Simulation summary

| Crystal | Space group | System | Functional | Remark | Result |
|---|---|---|---|---|---|
| PtNiS2Br2 | P-3m1 | temperature: 300 | Boltzmann equation in r2SCAN+rVV10 | without scattering by spins | BTE-calculated mean phonon thermal conductivity κph at room temperature using the r²SCAN functional 26.55 W m-1 K-1; smallest principal value of the lattice thermal conductivity tensor at room temperature from the Boltzmann transport equation with r²SCAN 0.85 W m-1 K-1; κL,max/κL,min (r2SCAN+vdW, 300 K) 46.5 |
| Sn6TiO8 | P2_1/c | - | Meep, on r2SCAN with the gap of HSE06 | - | wire-grid polarizer extinction ratio at 248 nm 29.5 dB; pass-axis transmittance of the wire grid at 248 nm 44 % |
| orthorhombic VSr2O4 | - | - | r2SCAN+U | - | heat of formation -2.99 eV per atom |
| tetragonal SiS2 | I-42d | - | r2SCAN+rVV10 | - | magnetization M 0.00 μ_B/atom |
| LiLaMg2 | Cmcm | - | DFT-r2SCAN | - | heat of formation -0.04 eV per atom |
| Al3NaO6H2 | R-3m | - | DFT-r2SCAN | - | magnetization M 0.00 μ_B/atom |
| Ti5Be4B8O26 | I-4 | - | r2SCAN+U | - | ρ 3.65 g cm⁻³; energy relative to competing phases 66 meV atom⁻¹ |
| Hg2Be3Se3 | Pmm2 | - | r2SCAN+rVV10 | with spin-orbit coupling | energy relative to competing phases 88 meV atom⁻¹ |
| SnHgCs2Te4 | P4/nbm | - | r2SCAN+rVV10 | - | phonon thermal conductivity κph in the direction where it is highest, from the Boltzmann equation with r2SCAN at room temperature 0.83 W m-1 K-1 |
| Rb4PbTiO6 | C2/m | - | r2SCAN+U | - | mean atomic volume 19.0 Å³ per atom |
| Bi2Sn2Mg7 | R-3m | - | DFT-HSE06 | without spin-orbit coupling | calculated band-gap energy 0.19 eV |
| CuGaGe2N4 | I-4 | - | DFT-HSE06 | - | calculated minimum direct band gap 1.96 eV |
| thorium dodecaboride | Fm-3m | (331) surface plane | DFT-r2SCAN | - | γ_surf 2.55 J/m² |
| Ba2LaGaO5 | P21/c | - | DFT-HSE06 | - | calculated minimum direct band gap 5.36 eV; calculated band gap with SOC 5.30 eV |
| Bi3Pb | Im-3m | - | r2SCAN+rVV10 | - | ħω_p,a 7.83 eV; intraband plasma frequency for b-axis polarisation 7.83 eV; plasma frequency ωp along c 7.83 eV; maximum directional plasma frequency ωp,max 7.83 eV |
| gold diantimonide | Pa-3 | - | r2SCAN, from the Fermi surface | - | mean intraband plasma frequency 4.88 eV |
| Mo7Mn2Zn3Mg3ON14 | P3m1 | - | DFT-r2SCAN | - | ρ 7.16 g cm⁻³; energy relative to competing phases 16 meV atom⁻¹; cohesion energy 4.99 eV per atom |
| WTaSi4 | P4/mmm | (110) surface plane | r2SCAN+rVV10 | - | γ_surf 2.68 J/m² |
| NH4AlGeO4 | Pna21 | - | G0W0 with spin-orbit coupling | - | calculated band-gap energy 7.41 eV |
| SrSnF4 | P4/nmm | - | DFT-r2SCAN | - | magnetization M 0.00 μ_B/atom |
| TiHgCu2Se4 | I-42m | (001) surface plane | DFT-r2SCAN | - | γ_surf 0.18 J/m² |
| Hf3GeN | Cmcm | - | DFT-r2SCAN | - | elastic shear modulus 102 GPa; Young's modulus 259 GPa |
| Sc2WC3 | Immm | - | DFT-r2SCAN | - | mean atomic volume 11.4 Å³ per atom |
| Bi8SnSe | R3m | - | r2SCAN+rVV10 | - | ρ 9.16 g cm⁻³; energy relative to competing phases 29 meV atom⁻¹; cohesion energy 2.72 eV per atom; electronic density of states at the Fermi level N(EF) 0.08 per eV per atom |